Calculated properties

A Cd-on-Mg substitution in ordered Mg0.5Zn0.5Se in P-4m2, #115 (alloy with ordered site occupancies, growth conditions best suited to forming the defect, μ_Cd − μ_Cd(elemental) = 0 eV, μ_Mg − μ_Mg(elemental) = -1.49 eV) was studied in r2SCAN+rVV10 with HSE06 band edges (remark: not checked against measurements), where its E_form at the VBM (q = +2) equals 0.69 eV, its E_form at the VBM (q = 0) equals -0.06 eV and its formation energy for EF in the middle of the band gap equals -0.06 eV.